DFT results

In₂AlSb₃ (P1), Si_Sb center (next to 3 Al, 1 In and 2 Sb), 1 in 18 / HSE06 hybrid DFT / electronic DOS in a window of about ±0.4 eV centered on the Fermi energy 0.333 states/eV per atom
HfZrMoIr (F-43m) / r2SCAN meta-GGA / a-axis length 6.563 Å
Sr₂InSn (Fm3̄m), (110) surface plane, 5.6 Å film / mBEEF (remark: doubtful) / electronic DOS in a window of about ±0.2 eV centered on the Fermi energy 0.695 states/eV per atom
In3SbS6 (P21/m), (010) surface, 7.7 Å film / rMS-RPBEl / IP 6.20 eV